r2SCAN run on InGaZnO4 (amorphous), O atom (bonded to 2 Ga and 1 Zn; 3.15 Å from the defect) at interstitial H (charge +1; as a hydroxyl; nearest metals Ga at 2.3 Å, Ga at 2.4 Å, Zn at 2.6 Å, Zn at 2.6 Å and Ga at 2.9 Å) (remark: not checked against measurements; a learned potential made the glass; without the cell's charged background, about 0.2 eV higher per unit of positive charge; with the core hole its sign may differ) finished: O 1s binding energy shift without final-state effects, relative to the O average in the defect-free film = -0.19 eV, initial-state oxygen 1s core-electron binding energy minus that of the same atom without the defect = 0.24 eV